First-principles data

formula & case & theory & remark & result \\
\hline
gaseous OsOCl⁻ & singlet, anion of: chlorooxoosmium & B2GP-PLYP-D3(BJ)//ωB97X-D3(BJ) & - & triplet energy relative to the singlet (without ZPE) 0.31 eV; electronic energy of the quintet relative to the singlet 0.65 eV \\
gaseous NbOF2⁻ & singlet, anion of: difluorooxoniobium & r2SCAN-D4//ωB97X-D3(BJ) & - & triplet energy relative to the singlet (without ZPE) 0.10 eV \\
gaseous AsF2⁻ & singlet, anion of: arsenic difluoride & B2GP-PLYP-D3(BJ)//ωB97X-D3(BJ) & - & triplet energy relative to the singlet (without ZPE) 0.28 eV \\
gaseous ZrOI⁻ & singlet, anion of: iodooxozirconium & B2GP-PLYP-D3(BJ)//ωB97X-D3(BJ) & - & triplet energy relative to the singlet (without ZPE) 0.13 eV \\
gaseous MoCl2Br3⁺ & singlet, cation of: tribromodichloromolybdenum & B2GP-PLYP-D3(BJ)//ωB97X-D3(BJ) & a ground state's spin is unsure & triplet energy relative to the singlet (without ZPE) 0.74 eV \\
gaseous IrO2Cl2⁺ & singlet, cation of: dichlorodioxoiridium & PBE0-D3(BJ)//ωB97X-D3(BJ) & - & triplet energy relative to the singlet (without ZPE) 0.25 eV \\
gaseous TaOCl2⁻ & singlet, anion of: dichlorooxotantalum & r2SCAN-D4//ωB97X-D3(BJ) & - & triplet energy relative to the singlet (without ZPE) 0.14 eV \\
gaseous Ru(NMe2)3⁻ & singlet, anion of: tris(dimethylamido)ruthenium & ωB97M-V//ωB97X-D3(BJ) & - & triplet energy relative to the singlet (without ZPE) 0.52 eV \\
gaseous IrH2F & name: fluorodihydridoiridium & ωB97M-V//ωB97X-D3(BJ) & - & triplet energy relative to the singlet (without ZPE) 0.27 eV \\
gaseous Nb(OEt)4⁻ & singlet, anion of: tetraethoxoniobium & PBE0-D3(BJ)//ωB97X-D3(BJ) & - & triplet energy relative to the singlet (without ZPE) 0.36 eV \\
gaseous Ru(CO)(PMe3) & name: carbonyl(trimethylphosphine)ruthenium & PBE0-D3(BJ)//ωB97X-D3(BJ) & a ground state's spin is unsure & triplet energy relative to the singlet (without ZPE) 0.11 eV \\
gaseous MoCl4(NEtMe)⁺ & singlet, cation of: tetrachloro(ethylmethylamido)molybdenum & ωB97M-V//ωB97X-D3(BJ) & the ion is at best metastable & triplet energy relative to the singlet (without ZPE) 0.32 eV \\
gaseous Y(EtCp) & name: (ethylcyclopentadienyl)yttrium & ωB97M-V//ωB97X-D3(BJ) & a ground state's spin is unsure & triplet energy relative to the singlet (without ZPE) 0.53 eV \\
gaseous Rh(CO)(PMe3)⁺ & singlet, cation of: carbonyl(trimethylphosphine)rhodium & B2GP-PLYP-D3(BJ)//ωB97X-D3(BJ) & - & triplet energy relative to the singlet (without ZPE) 0.80 eV \\
gaseous Mo(C6H6)(CO)2 & name: (benzene)dicarbonylmolybdenum & ωB97M-V//ωB97X-D3(BJ) & - & triplet energy relative to the singlet (without ZPE) 0.38 eV \\
gaseous LaF2⁻ & singlet, anion of: lanthanum difluoride & ωB97M-V//ωB97X-D3(BJ) & the ion may have a lower form & triplet energy relative to the singlet (without ZPE) 0.63 eV \\